formula  functional  remark  result
cubic MgAu(110) deposited on hexagonal Ti(0001), coincidence cell 4  r2SCAN+rVV10  -  work of separation (WoS) 3.01 J/m²; shortest distance across the interface 2.65 Å; work function of MgAu minus that of Ti -0.443 eV
P-62m Yb3Si5(10-10) on Fm-3m Rb2PtCl6(111)  r2SCAN+rVV10 with HSE06 band edges  this method failed a lab check: a barrier's change between two metals on one substrate  n-SBH 1.09 eV; p-SBH 1.92 eV
trigonal SrMg2Sb2(0001) deposited on monoclinic Lu2SiO5(11-1)  r2SCAN+rVV10  -  work of separation (WoS) 1.26 J/m²; shortest distance across the interface 1.98 Å; interfacial dipole shift 1.13 eV
tetragonal Sn(110) deposited on rock-salt ThSe(100)  r2SCAN+rVV10  -  work of separation (WoS) 1.33 J/m²; shortest distance across the interface 3.24 Å; work function of Sn minus that of ThSe 1.87 eV